one C atom on free-standing graphene with a six-atom hole (one ring) whose 6 rim atoms are replaced by N by RPBE-D3(0) on r2SCAN+rVV10 geometries (remark: barely checked against measurements) → adsorption energy at the most favorable site (isolated-atom reference, positive if exothermic) 4.09 eV
OH-terminated amorphous InGaZnO4 (6.9 OH nm⁻²), reaction MoO2Cl2 → MoO2Cl* + Cl* at a full inhibitor layer of aniline (bound by aniline + OH* → C6H6N* + H2O; 4.3 per nm²), in-plane cell area 1.16 nm², pressure of the gas 10 Pa by transition-state theory on r2SCAN+rVV10 (remark: not checked against measurements; an unconfirmed saddle; one patch of a glass that a learned potential made; the product can fall back, so it assumes a further step that takes 1 s; the slab has a lower form; with estimated vibrations) → base-10 logarithm of the per-site net rate in s⁻¹ at 250 °C, assuming no competing reactions -7.2, base-10 logarithm of the per-site net rate in s⁻¹ at 400 °C, assuming no competing reactions -8.6, base-10 logarithm of the per-site net rate in s⁻¹ at 550 °C, assuming no competing reactions -9.4